{"formula": "GeO4Zr", "sg": "P4/nbm, no. 125", "case": "(001) plane strained biaxially by +2%", "xc": "DFT-PBEsol", "CBM effective mass [m_e]": 1.51}
{"formula": "BGaO4Sr", "sg": "Pnma, no. 62", "xc": "DFT (r2SCAN)", "CBM effective mass [m_e]": 0.44}
{"formula": "CdMg3Se6Zn2", "sg": "Cm, no. 8", "xc": "DFT-PBEsol", "CBM effective mass [m_e]": 0.14}
{"formula": "Cl6CsInPb", "sg": "P312, no. 149", "xc": "DFT-PBEsol", "CBM effective mass [m_e]": 1.17}
{"formula": "CaO6SnTe", "sg": "P312, no. 149", "case": "+3% [1-100] uniaxial strain", "xc": "DFT (r2SCAN)", "CBM effective mass [m_e]": 0.42}
{"formula": "AgBa2F2LiTe2", "sg": "P-4m2, no. 115", "xc": "DFT (LDA)", "CBM effective mass [m_e]": 0.29}
{"formula": "C28H10F8Te4", "sg": "P2_1/c, no. 14", "xc": "optB88-vdW", "remark": "doubtful: the result may owe much to the strain of another method's geometry", "CBM effective mass [m_e]": 2.78}
{"formula": "NbO4Rb3", "sg": "I-42m, no. 121", "case": "(100) plane strained biaxially by +1.5%", "xc": "DFT-PBEsol", "CBM effective mass [m_e]": 0.57}
{"formula": "Ne", "sg": "Im-3m, no. 229", "case": "(001) plane strained biaxially by +3%", "xc": "HSE06+D3", "CBM effective mass [m_e]": 0.76, "lab value": "unstrained Ne (solid, Fm-3m): electron mass = 0.5 m_e (from Wannier series of CH3I impurity, impurity exciton spectra)"}
{"formula": "Cu2Lu2PbS6Sr", "sg": "Amm2, no. 38", "case": "+0.75% [100] uniaxial strain", "xc": "hybrid DFT (HSE06)", "remark": "doubtful", "CBM effective mass [m_e]": 0.60}
{"formula": "Ag2CuO4P", "sg": "P1, no. 1", "case": "-1.6% [001] uniaxial strain", "xc": "DFT-PBEsol", "CBM effective mass [m_e]": 1.07}
{"formula": "Tl5Br4I", "sg": "C2/m", "case": "+1.5% biaxial strain in the (001) plane", "xc": "DFT-PBEsol", "CBM effective mass [m_e]": 0.30}
{"formula": "Mg2ZrMnN4", "sg": "P2/m", "xc": "DFT (r2SCAN)", "CBM effective mass [m_e]": 0.48}
{"formula": "Cs2GeSe4SnSr", "sg": "Cm, no. 8", "xc": "DFT (r2SCAN)", "CBM effective mass [m_e]": 0.43}
{"formula": "GeLiN", "sg": "Pnma, no. 62", "xc": "hybrid DFT (HSE06)", "CBM effective mass [m_e]": 1.39}
{"formula": "Ag2Ba2O2Se2Zn", "sg": "I4/mmm, no. 139", "xc": "DFT (r2SCAN)", "CBM effective mass [m_e]": 0.16}